We ran LAK on r2SCAN geometries on an In atom (bonded to 5 O; to 6 O without the defect; 3.87 Å from the defect) at interstitial H (charge -1; as H on metal; nearest metals In at 1.8 Å, In at 2.0 Å, Ga at 2.9 Å, In at 3.1 Å and In at 3.3 Å) in amorphous In-Ga oxide (In:Ga = 3:1) (remark: such values missed their lab check, which had only other elements; a learned potential made the glass; usually not the lowest form at this charge) and found that its indium-115 quadrupolar coupling C_Q is -239 MHz.
We ran r²SCAN on an In atom (bonded to 5 O; 3.66 Å from the defect) at an O vacancy with one H 3.4 Å away (charge -1; as H on metal; the missing O was bonded to 2 In, 1 Ga and 1 Zn; the metals nearest to the vacant site are In at 1.9 Å, In at 1.9 Å, In at 2.5 Å, Zn at 2.5 Å and Ga at 3.3 Å) in amorphous indium gallium zinc oxide with an atomic ratio of In:Ga:Zn = 3:1:1 (remark: such values missed their lab check, which had only other elements; a learned potential made the glass; metals trap two of the electrons, and in HSE06 such forms are almost never as stable as charge +1) and found that its indium-115 quadrupolar coupling C_Q is 317 MHz and its η (EFG) is 0.39.
We ran HSE06 on r2SCAN geometries on an In atom (bonded to 4 O at 2.03 to 2.12 Å) in amorphous In-Zn oxide (In:Zn = 5:1) (defect-free, quenched sample 7) (remark: such values missed their lab check, which had only other elements; a learned potential made the glass) and found that its indium-115 quadrupolar coupling C_Q is 325 MHz.
When an In atom (bonded to 5 O; 2.56 Å from the defect) at an O vacancy holding one H (charge -1; as H on metal; the missing O was bonded to 1 In and 3 Zn; nearest metals Zn at 1.9 Å, Zn at 2.1 Å, In at 2.3 Å, Zn at 2.4 Å and Zn at 2.8 Å) in amorphous In-Zn oxide (In:Zn = 1:2) is calculated with r²SCAN (remark: such values missed their lab check, which had only other elements; a learned potential made the glass; it may ionize in a larger cell; metals trap two of the electrons, and in HSE06 such forms are almost never as stable as charge +1), the indium-115 quadrupolar coupling C_Q is 78 MHz and the η (EFG) is 0.23.
We ran r²SCAN on an In atom (with a share of the trapped electrons; neighbours O at 2.13, 2.15, 2.25 and 2.25 Å; nearest metal In at 2.81 Å; 1.94 Å from the defect) at an O vacancy holding one H (charge -1; as H on metal; the missing O was bonded to 3 In and 1 Zn; nearest metals In at 1.9 Å, In at 2.1 Å, In at 2.6 Å, Zn at 2.7 Å and In at 2.9 Å) in In-Zn-O in the amorphous phase (In:Zn at. ratio 2:1) (remark: such values missed their lab check, which had only other elements; a learned potential made the glass; it may ionize in a larger cell; metals trap two of the electrons, and in HSE06 such forms are almost never as stable as charge +1) and found that its indium-115 quadrupolar coupling C_Q is -194 MHz and its η (EFG) is 0.79.
We ran HSE06 on r2SCAN geometries on an In atom (bonded to 6 O; 3.66 Å from the defect) at interstitial H (charge -1; as H on metal; nearest metals In at 1.7 Å, In at 3.1 Å, In at 3.1 Å, In at 3.2 Å and In at 3.5 Å) in glassy In2O3 (remark: such values missed their lab check, which had only other elements; a learned potential made the glass; usually not the lowest form at this charge; includes a lasting rearrangement of the glass) and found that its indium-115 quadrupolar coupling C_Q is 184 MHz.
When an In atom (bonded to 5 O; 3.51 Å from the defect) at an O vacancy holding one H (charge -1; as H on metal; the missing O was bonded to 4 In; nearest metals In at 1.7 Å, In at 1.9 Å, In at 2.6 Å, In at 2.6 Å and In at 4.0 Å) in amorphous indium gallium zinc oxide with an atomic ratio of In:Ga:Zn = 10:1:1 is calculated with LAK on r2SCAN geometries (remark: such values missed their lab check, which had only other elements; a learned potential made the glass; it may ionize in a larger cell; metals trap two of the electrons, and in HSE06 such forms are almost never as stable as charge +1), the indium-115 quadrupolar coupling C_Q is 313 MHz.
When an In atom (bonded to 5 O at 2.05 to 2.18 Å) in amorphous indium gallium zinc oxide with an atomic ratio of In:Ga:Zn = 3:2:1 (undefected host, quenched structure no. 6) is calculated with HSE06 on r2SCAN geometries (remark: such values missed their lab check, which had only other elements; a learned potential made the glass), the indium-115 quadrupolar coupling C_Q is 153 MHz.